DFT results

1. Ta3Nb in Fm-3m, point defect Ta_Nb^{0}, simulation box of 32 atoms: r2SCAN+rVV10 density of states within about 0.4 eV of the Fermi energy 1.247 states/eV per atom
2. HfTaNb2N4 in P3m1, point defect V_Nb^{0} (site 2 of 2), 32-atom cell, μi = μi(pure element): DFT (r2SCAN) ΔEf 2.79 eV